Calculated properties

[r2SCAN+D3(BJ)] AsLuO6Pb2 (P4/mmm, #123), at 15 GPa: theoretical E_gap = 0.00 eV
[PBEsol] anatase-type O2Zr, +1% uniaxial strain along [001]: elastic strain energy = 0.485 meV per atom, stress along the uniaxial loading direction (positive for tension) = 1.250 GPa
[PET-OMat-S (machine-learned potential)] Y2Sc2InN5 (Cm) (remark: without LO-TO splitting): highest Γ-point phonon frequency = 531 1/cm
[rev-vdW-DF2] Ni2ZnGe (Fm-3m), at 3 GPa: volume = 11.9 Å³ per atom